Calculated properties

PBEsol predicts that a (101)-oriented BaAlGeF surface [P4/nmm] (7.7-Å-thick slab) has a specific surface energy of 0.71 J m⁻².
r2SCAN gives a (100)-oriented CdSn4Se5 surface [I4/m] (9.3-Å-thick slab) a specific surface energy of 0.23 J m⁻².
HSE06 predicts that a (100)-oriented ScHf2Zn9 surface [C2/m] (4.2-Å-thick slab) (remark: doubtful: it includes the strain energy of another functional's geometry) has a specific surface energy of 1.47 J m⁻².
HSE06 predicts that a (110)-oriented Ta2Co2AlSb surface [I-42d] (10.2-Å-thick slab) (remark: doubtful: it includes the strain energy of another functional's geometry) has a specific surface energy of 2.60 J m⁻².
SG4 gives a (100)-oriented TiMo8 surface [C2/m] (18.0-Å-thick slab) (remark: doubtful: it includes the strain energy of another functional's geometry) a specific surface energy of 3.48 J m⁻².
MACE-MPA-0 (machine-learned potential) predicts that the (110) surface of HgGeSb2 [I-42d] (4.5 Å film) has a specific surface energy of 0.24 J m⁻².
TM predicts that a (010)-oriented ordered Mg0.2Cd0.8Se0.2Te0.8 surface [Cm] (6.8-Å-thick slab) (remark: doubtful: it includes the strain energy of another functional's geometry) has a specific surface energy of 0.34 J m⁻².
r2SCAN predicts that a (110)-oriented CaMgAgGa surface [F-43m] (4.9-Å-thick slab) has a specific surface energy of 0.65 J m⁻².
PBEsol gives a (11-20)-oriented iridium monoboride surface [P-6m2] (13.6-Å-thick slab) a specific surface energy of 2.54 J m⁻².
SCAN+rVV10 predicts that the (11-20) surface of LaAlWO6 [P312] (10.1 Å film) (remark: doubtful: it includes the strain energy of another functional's geometry) has a specific surface energy of 1.32 J m⁻².
HSE06 predicts that a (100)-oriented SrO3 surface [Aea2] (14.7-Å-thick slab) has a specific surface energy of 0.48 J m⁻².
optPBE-vdW gives a (10-10)-oriented SrCu3Si2 surface [P63/mmc] (3.5-Å-thick slab) (remark: doubtful: it includes the strain energy of another functional's geometry) a specific surface energy of 1.04 J m⁻².
PET-MAD-S 1.6 (machine-learned potential) predicts that a (0001)-oriented Mg3Zr2 surface [R-3m] (12.9-Å-thick slab) has a specific surface energy of 1.90 J m⁻².
r2SCAN gives a (100)-oriented NbWGe2Si2 surface [C2/m] (8.1-Å-thick slab) a specific surface energy of 1.71 J m⁻².
PET-OMat-S (machine-learned potential) predicts that the (0001) surface of VSn2 [P6422] (7.3 Å film) has a specific surface energy of 0.73 J m⁻².
BLYP gives the (100) surface of BaPt4Si4 [I4/m] (16.9 Å film) (remark: doubtful: it includes the strain energy of another functional's geometry) a specific surface energy of 0.85 J m⁻².
PET-OMat-S (machine-learned potential) predicts that the (100) surface of AgCu2Al2 [P4/mbm] (10.7 Å film) has a specific surface energy of 1.09 J m⁻².
r2SCAN predicts that the (11-20) surface of Hf3N [P6322] (8.3 Å film) has a specific surface energy of 2.79 J m⁻².
HISS predicts that a (10-10)-oriented TiNb2C surface [P63/mmc] (13.3-Å-thick slab) (remark: doubtful: it includes the strain energy of another functional's geometry) has a specific surface energy of 2.78 J m⁻².
MACE-MPA-0 (machine-learned potential) predicts that a (110)-oriented LaYAgZn surface [F-43m] (10.3-Å-thick slab) has a specific surface energy of 0.79 J m⁻².
PBEsol gives a (11-20)-oriented Zr4GeC2As surface [P-6m2] (8.4-Å-thick slab) a specific surface energy of 2.12 J m⁻².
PBEsol gives a (101)-oriented Nb4GaSb2 surface [I4/mcm] (11.2-Å-thick slab) a specific surface energy of 1.95 J m⁻².
PET-OMat-S (machine-learned potential) predicts that a (101)-oriented TiPd3Zn2 surface [P4/mmm] (11.0-Å-thick slab) has a specific surface energy of 1.48 J m⁻².
r2SCAN gives a (100)-oriented Mg2AgGaSe4 surface [I-42m] (6.0-Å-thick slab) a specific surface energy of 0.72 J m⁻².
PBEsol predicts that a (11-20)-oriented Na4AgCl5 surface [R-3m] (5.9-Å-thick slab) has a specific surface energy of 0.35 J m⁻².
HSE06 gives a (001)-oriented ordered Cs0.5Li0.5I surface [P4/nmm] (10.5-Å-thick slab) a specific surface energy of 0.06 J m⁻².
r2SCAN gives a (110)-oriented tin disulfide surface [I-42d] (8.1-Å-thick slab) a specific surface energy of 0.61 J m⁻².
r2SCAN gives a (010)-oriented strontium iron niobate surface [P21/c] (8.3-Å-thick slab) (remark: not the ground state) a specific surface energy of 1.25 J m⁻².
MACE-MPA-0 (machine-learned potential) gives the (0001) surface of CrPt3 [P63/mmc] (11.2 Å film) a specific surface energy of 1.61 J m⁻².
HSE06 gives the (11-20) surface of RuNi2Cu2 [R-3m] (6.4 Å film) (remark: doubtful: it includes the strain energy of another functional's geometry) a specific surface energy of 1.46 J m⁻².
LDA gives the (11-20) surface of Zr3C [R-3m] (6.5 Å film) (remark: doubtful: it includes the strain energy of another functional's geometry) a specific surface energy of 2.23 J m⁻².
HSE03 predicts that a (110)-oriented CoNi2Sn4 surface [C2/m] (11.3-Å-thick slab) (remark: doubtful: it includes the strain energy of another functional's geometry) has a specific surface energy of 1.25 J m⁻².